Calculations on N_O-N_O in baddeleyite (ZrO2) (charge +2, spin 1, on the O site with 3 Zr at a mean 2.09 Å and the O site with 3 Zr at a mean 2.09 Å, about C1 symmetry, nucleus: Zr with 6 O at 2.08 to 2.26 Å and 1 N at 2.29 Å, 3.04 Å from the atom with the most spin) with r²SCAN on HSE06 geometries (remark: the ground state is unsure; the isotropic part is numerically unsure by about 3 MHz; the isotropic part lacks core polarization; in a test radical the isotropic part was over 25% off the all-electron value) yield a ⁹¹Zr isotropic hyperfine coupling constant of -20.2 MHz.